formula & space group & system & theory & remark & result \\
\hline
the reaction Co(tmeda)Cl2* + SiI3* → Co(tmeda)Cl* + SiClI3* on Si-terminated CoSi2(111) & - & tmeda: tetramethylethylenediamine & harmonic transition-state theory on RPBE//rev-vdW-DF2 & close to its periodic image, so may depend on the cell's size; the path may rise further; the barrier may be far too high, as the path may not begin at the reactant's lowest pose; only an estimate, as no saddle converged & log₁₀(k_1/s⁻¹), forward step, per site with θ = 1 for each adsorbed reactant, T = 200 °C -12.1; log₁₀(k_1/s⁻¹), forward step, per site with θ = 1 for each adsorbed reactant, T = 300 °C -8.0; log₁₀(k_1/s⁻¹), forward step, per site with θ = 1 for each adsorbed reactant, T = 400 °C -5.2; base-10 logarithm of the per-site reverse rate constant in s⁻¹ at 300 °C and unit coverages -3.4 \\
gallium oxide Ga₂O₃ & C2/m, #12 & isostructural with β-Ga2O3, a > c > b, 104° between a and c, [010] tensile strain under uniaxial stress conditions & HSE06 on r²SCAN geometries & past the first instability in r2SCAN; on a coarse k-mesh that may miss the band edges & E_g at σ_max(r2SCAN) 3.26 eV \\
V_O in TiN(001)/a-HfO₂/TiN(001) with 5.2 additional O/nm² & - & interface 2, 2.1 Å from the electrode's outermost plane, site bonded to 2 Hf and 1 Ti, 8.6×10¹³ /cm² & LAK & one site in one model; includes another atom's leaving its site; includes a wider rearrangement of the stack; not checked against measurements & defect formation energy at the electrode Fermi level, referenced to O₂ molecules 4.89 eV; E(O in the electrode on an inner N site, that N displaced towards or into the interface) − E(O at this site) 5.51 eV; segregation energy of this site's O to the nearer interface (negative = segregation favored) 3.27 eV \\
elementary step AlH₃Cl* + * → AlH₂Cl* + H* on Al₃Ti(110) with Al termination & - & - & harmonic transition-state theory on RPBE//rev-vdW-DF2 & the saddle is mainly another motion than the bond's breaking & log10(k_1/s⁻¹), forward step, T = 200 °C 10.5; log10(k_1/s⁻¹), forward step, T = 300 °C 10.8; log10(k_1/s⁻¹), forward step, T = 400 °C 11.1; base-10 logarithm of the per-site reverse rate constant in s⁻¹ at 300 °C and unit coverages 10.0 \\
SiCl₂ on hydroxylated monoclinic HfO₂(1̄11) with 2.3 terminal and 2.3 bridging OH per nm² & - & molecular adsorption, coverage 0.76 nm⁻² & rev-vdW-DF2//r²SCAN+rVV10 & not checked against measurements; at best metastable, as a reacted form is lower in r2SCAN+rVV10 & binding energy to the surface (negative if bound) -1.45 eV \\
single Al atom on free-standing ML 1H-MoS₂ with one empty S column & - & - & r²SCAN+rVV10 & not checked against measurements; assumes that the spin changes freely & out-of-plane migration barrier through the layer from the landing site 2.50 eV \\
the gas-phase dissociative electron attachment e⁻ + MoCl5(NH2) → MoCl5⁻ + NH2 & - & - & B2GP-PLYP-D3(BJ)//ωB97X-D3(BJ) & not checked against measurements & reaction threshold energy from thermochemistry at 0 K -2.24 eV \\
aqueous-phase ligand substitution [Pb(H₂O)₆]²⁺ + HPO₄²⁻ → [Pb(HPO₄)(H₂O)₃] + 3 H₂O & - & ligand, in any protonation state: phosphate & ωB97M-V/SMD//B3LYP-D4 with 12 explicit outer waters & this method missed its lab check; the method's mean absolute error on like measurements is 1.8 log units & log stability constant (log₁₀ K) at 25 °C 4.6; standard Gibbs free energy of reaction at 25 °C -26.4 kJ mol⁻¹ \\
gaseous TaF(OH)⁻ & - & triplet, anion of: fluoro(hydroxo)tantalum & r²SCAN-D4//ωB97X-D3(BJ) & the singlet is spin-contaminated, so the true gap is probably about twice this; a ground state's spin is unsure & relative electronic energy of the singlet (triplet = 0) -0.08 eV \\
wurtzite GaN & P6₃mc, #186 & Pd_Ga defect, total magnetization (μB): 2 for q = -1, 1 for q = -2 & HISS & such values missed their lab check & E_em for electron capture at q = -1 (vertical, if radiative) 0.16 eV; vertical photoionization energy for electron emission from charge state -2 1.37 eV; vertical emission energy for radiative capture of a hole by the defect in charge state -2 2.69 eV; vertical valence-band-to-defect transition energy, initial charge -1 3.90 eV \\
non-crystalline In–Ga–Zn oxide with [In]:[Ga]:[Zn] = 1:3:2 & - & O atom (neighbours Ga at 1.82 Å (which has 3 O), Zn at 2.01 Å (5 O), In at 2.18 Å (6 O), Zn at 2.47 Å (5 O); 2.62 Å from the defect) at an O vacancy holding two H (charge +1; as one H on metal and a hydroxyl; the missing O was bonded to 2 Ga and 2 Zn; nearest metals Zn at 1.7 Å, Ga at 1.9 Å, Ga at 2.3 Å, Zn at 2.5 Å and Ga at 3.4 Å) & HSE06 on r²SCAN geometries & not checked against measurements; a learned potential made the glass; it may ionize in a larger cell; this form is never the stable one in HSE06 & A_iso(¹⁷O) -63.9 MHz; smallest-magnitude principal value of the ¹⁷O hyperfine tensor -54.1 MHz; intermediate-magnitude principal component of the oxygen-17 hyperfine interaction -54.4 MHz; ¹⁷O HFC tensor principal value of greatest magnitude -83.4 MHz \\
unmodified (101̄0) surface of B4-type (wurtzite) ZnO & - & etch step *OH + *OH → *O + H2O(g) (H2O forming from OH and a neighbouring OH; once the site has reacted with 2 HCl), 1.34 nm² supercell & r²SCAN+rVV10 & not checked against measurements; the initial surface may have a lower form & activation energy barrier 1.94 eV; energy barrier of the back reaction from the adsorbed products 0.90 eV \\
Zr segregant at the Ta-terminated Cu(111)/WC-type TaN(0001) coincidence interface & - & one solute per 0.66 nm² of interface, lattice-matched at 4:3 surface cells with a 30° twist, mismatch strain of -0.6% and -0.6% taken up by TaN & RPBE & not checked against measurements; an idealized interface, with no sites tried inside the TaN & solute segregation energy to the lowest-energy site from a substitutional site in bulk Cu (negative if bound) -0.38 eV \\
amorphous In-Zn-O with In:Zn = 1:2 & - & Zn atom (bonded to 5 O; to 4 O without the defect; 3.87 Å from the defect) at an O vacancy (charge 0; the missing O was bonded to 1 In and 3 Zn; nearest metals In at 1.9 Å, Zn at 2.0 Å, Zn at 2.5 Å, Zn at 2.6 Å and Zn at 3.3 Å) & HSE06 on r²SCAN geometries & such values missed their lab check; a learned potential made the glass; the structure isn't a minimum in HSE06; includes a lasting rearrangement of the glass & zinc-67 quadrupolar coupling C_Q 9.7 MHz \\
amorphous SiO₂ containing one OH for every six silicon atoms (simulated as Si₃₆O₇₅H₆) & - & reaction Si-O + H2O → Si-OH + H-O of one molecule with one Si-O bond, for cleavage of one 1.64 Å bond selected for a low transition-state energy, where the attacked Si has 4 O neighbors and the departing O has 2 Si neighbors, with an Si–O–Si angle of 120° & r²SCAN on r²SCAN+rVV10 geometries & barely checked against measurements; the glass is a bond-switching model; probably about 0.2 eV too low, to judge by coupled cluster on molecules & barrier height ΔE‡ relative to the infinitely separated molecule and glass 0.49 eV; ΔE‡ relative to the molecule's lowest minimum beside the bond 0.88 eV \\
single Cu-for-Ni substitution 4.0 Å under the mixed Ni–Si termination of NiSi(111) & - & b < a < c setting & RPBE on rescaled rev-vdW-DF2 geometries & the same calculation in rev-vdW-DF2 missed its lab check on pure metals & substitution energy of Cu for Ni relative to solid Cu and ferromagnetic bulk Ni 1.23 eV \\
XeF₂/amorphous InGaZnO₄ adsorption system with a bare substrate & - & molecular adsorption, coverage 0.86 nm⁻² & rev-vdW-DF2//r²SCAN+rVV10 & not checked against measurements; one small patch, and a learned potential made the glass; at best metastable, as a reacted form is lower in r2SCAN+rVV10 & binding energy to the surface (negative if bound) -0.74 eV \\
amorphous SiO₂ surface at a coverage of 4.1 OH per nm² & - & C atom (in C2H8NSi; bonded to 3 H and N; one of 2 alike) of the adsorbed product of the step O-SiH(NMe2)2* → O-SiH2(NMe2)* + MeN=CH2 (earlier: SiH(NMe2)3 binds at O-H and loses NMe2 as HNMe2), θ = 0.69 nm⁻² & PBEsol ΔSCF on r²SCAN+rVV10 geometries & its lab check passed, but had no case like this; one small patch, and a learned potential made the glass; the surface is metastable, as it has a lower form; the product may have lower forms & C 1s BE (vs. E_vac of the adsorbate-free surface, one-point calibration to experiment) 291.33 eV \\
TiN (100), bare & - & reaction Mo(NMe2)4 → C8H23MoN4* + H* (by C-H scission, on the surface's metal atoms; Mo(NMe2)4 = tetrakis(dimethylamido)molybdenum) at a full inhibitor layer of aniline (bound by aniline → C6H6N* + ½ H2; 4.5 per nm²), less one molecule per cell,, at a gas pressure of 10 Pa, in a 1.78 nm² simulation cell & transition-state theory on rev-vdW-DF2//r²SCAN+rVV10 & not checked against measurements; assumes that the H is carried off; from a constrained structure, not a true saddle; other bonds change too; with estimated vibrations & log10 of the site-normalized net reaction rate in s⁻¹ at 150 °C, with competing channels neglected -20.2; log10 of the site-normalized net reaction rate in s⁻¹ at 250 °C, with competing channels neglected -17.6; log10 of the site-normalized net reaction rate in s⁻¹ at 350 °C, with competing channels neglected -15.9 \\
reaction Rh(C2H4)2(Cp)* → Rh(cyclo[CCHCHCHCH])(C2H4)2* + H* on Al/Rh-terminated RhAl(110) & - & - & rev-vdW-DF2 & - & C-H bond length in the transition state (breaking bond) 1.59 Å; magnitude of the TS imaginary frequency with the slab atoms held fixed 618 1/cm; q_ads(TS), net Bader charge -0.14 e; ZPE correction to E_a,fwd -0.17 eV \\
Cu substituting for Ta in amorphous Cu₅₀Ta₅₀ & - & averaged over the different sites & r²SCAN & not checked against measurements; a learned potential made the glass; only 2 sites gave a value & substitutional energy with respect to bulk copper and bulk tantalum 0.53 eV \\
the fifth transition state in the aqueous cleavage of the Si-N bond of Si(NH2)2(OH)-NHSiH3 (a cluster model of silicon nitride) by water (helped by H3PO4) & - & 3 further explicit waters, etchant at 1 mol/L, associative path; at this point: Si-O breaks & B3LYP-D4/C-PCM & - & Si–N distance to the leaving group 1.725 Å; magnitude of the imaginary vibrational frequency 44 1/cm \\
wurtzite AlN with Zn on 6.25% of the cation sites and compensating vacancies on 2.08% of the N sites & - & stress-free, one quasi-random Al45Zn3N47 cell & r²SCAN & not checked against measurements & unit-cell edge length a 3.125 Å; unit-cell edge c 5.001 Å \\
bare C54-TiSi2(001) & - & Mo atom (in F4Mo; bonded to 4 F, and to 2 Si of the surface) of reacted MoF6 (split into F4Mo (on Si and Ti) and 2 × F (on Ti)), coverage 0.64 per nm² & r²SCAN ΔSCF on r²SCAN+rVV10 geometries & not checked against measurements; the thin slab distorts; the surface is metastable, as it has a lower form; other products may be lower; less sure for a transition metal in a compound & work-function-corrected Mo 3d5/2 binding energy shift vs. Mo with 6 bonded F neighbours in MoF₆ vapour (Φ of the adsorbate-free surface added) -10.84 eV; Mo 3d5/2 binding-energy shift excluding final-state relaxation, with the pre-adsorption surface work function added (reference: Mo bonded to 6 F in gas-phase MoF₆) -6.10 eV; relaxation contribution to the Mo 3d5/2 chemical shift relative to Mo bonded to 6 F in the free MoF₆ molecule, after addition of the adsorbate-free substrate's work function -4.74 eV \\